Calculations on the (100) monoclinic titanium(III) oxyfluoride surface (space group P2₁/c, No. 14) with DFT-r2SCAN (remark: on (100), next to Ti) yield an E_a(NH₃(g) dissociative adsorption, r2SCAN) of 0.45 eV, an activation barrier E_a for NH₃(ads) dissociation calculated with the r2SCAN functional of 1.60 eV, a r²SCAN transition state energy for dissociative chemisorption of NH₃ of 0.454 eV and a r2SCAN energy of NH₃ fragments coadsorbed on neighboring sites of -0.50 eV.
With DFT-r2SCAN, we obtain for the (201) tetragonal Th₂Co₂Tl surface (space group P4/mbm, No. 127) (remark: on (201), with the saddle 0.15 eV below the gas) an E_a(NH₃(g) dissociative adsorption, r2SCAN) of 0.00 eV.
With DFT-r2SCAN, we obtain for the (001) surface of Sc8As4Se3 (space group C2/m) (remark: on the Sc4As3 side of (001), with the saddle 0.06 eV below the gas) an E_a(NH₃(g) dissociative adsorption, r2SCAN) of 0.00 eV.
With DFT-r2SCAN, we obtain for the (312̄) monoclinic Ti₄TaC₄ surface (space group C2/m, No. 12) (remark: on (31−2), with the saddle 0.27 eV below the gas) an E_a(NH₃(g) dissociative adsorption, r2SCAN) of 0.00 eV.
Calculations on the (001) tetragonal Sc₂ZrN₃ surface (space group I4/mmm, No. 139) with DFT-r2SCAN (remark: on (001), with the saddle 0.05 eV below the gas) yield an E_a(NH₃(g) dissociative adsorption, r2SCAN) of 0.00 eV.
With DFT-r2SCAN, we obtain for the (510) monoclinic Sc₅O₂ surface (space group C2/c, No. 15) (remark: on (510), with the saddle 0.54 eV below the gas) an E_a(NH₃(g) dissociative adsorption, r2SCAN) of 0.00 eV.
Calculations on the (110) NaTl-type LiGa surface with DFT-r2SCAN (remark: on (110), N next to Li, H to Ga and Li) yield an E_a(NH₃(g) dissociative adsorption, r2SCAN) of 0.19 eV, an activation barrier E_a for NH₃(ads) dissociation calculated with the r2SCAN functional of 0.91 eV and a r²SCAN transition state energy for dissociative chemisorption of NH₃ of 0.189 eV.
Calculations on the (001) orthorhombic Tm₄Ni₃Ga surface (space group Pmm2, No. 25) with DFT-r2SCAN (remark: on the first side of (001), with the saddle 0.26 eV below the gas) yield an E_a(NH₃(g) dissociative adsorption, r2SCAN) of 0.00 eV.